Simulation summary

* Ni₂MgLa (No. 194): r²SCAN absorptive part of the interband relative permittivity at 3 eV 11, absorptive part of the interband relative permittivity at 5 eV 5.6
* Mo₂NbTi₂ (No. 166): r²SCAN absorptive part of the interband relative permittivity at 3 eV 22, absorptive part of the interband relative permittivity at 5 eV 12
* Ga₂Zn₂Mg₂La (No. 166): r²SCAN absorptive part of the interband relative permittivity at 3 eV 18, absorptive part of the interband relative permittivity at 5 eV 5.4
* CuBaF₆ (No. 166): r²SCAN absorptive part of the interband relative permittivity at 3 eV 1.4, absorptive part of the interband relative permittivity at 5 eV 2.0
* Ga₄CuIr₅ (No. 123): r²SCAN absorptive part of the interband relative permittivity at 3 eV 15, absorptive part of the interband relative permittivity at 5 eV 7.2
* Ti₁₁Sb₅ (No. 97): r²SCAN absorptive part of the interband relative permittivity at 3 eV 13, absorptive part of the interband relative permittivity at 5 eV 8.5
* SrAuIn2 (P21/m): r²SCAN absorptive part of the interband relative permittivity at 0.5 eV 47, absorptive part of the interband relative permittivity at 0.75 eV 34, absorptive part of the interband relative permittivity at 1 eV 29, absorptive part of the interband relative permittivity at 1.25 eV 32, absorptive part of the interband relative permittivity at 1.5 eV 26, absorptive part of the interband relative permittivity at 2 eV 24
* ZrRhIn2 (Cmcm): r²SCAN absorptive part of the interband relative permittivity at 0.5 eV 46, absorptive part of the interband relative permittivity at 0.75 eV 38, absorptive part of the interband relative permittivity at 1 eV 34, absorptive part of the interband relative permittivity at 1.25 eV 36, absorptive part of the interband relative permittivity at 1.5 eV 34, absorptive part of the interband relative permittivity at 2 eV 26